First-principles data

## Pt$_{2}$SSe$_{3}$ in P2/m, uniaxially strained by -1.5% along [010]
GFN1-xTB (tight binding) results
applied uniaxial stress (σ > 0 for tension): -0.064 GPa

## HfZr$_{3}$CN$_{3}$ in Amm2, uniaxially strained by -2.4% along [001]
PET-OMat-S (machine-learned potential) results
V/N: 12.1 Å^3/atom

## TiWCN in R3m
RPBE results
near-Fermi-level density of states (DOS, window half-width ≈ 0.2 eV): 0.342 states/eV per atom
average Fermi velocity: 6.040 10⁵ m/s

## In$_{3}$BP$_{3}$Sb in P3m1
PET-OMat-S (machine-learned potential) results
lowest zone-center optical phonon frequency (negative if imaginary): 28.65 cm-1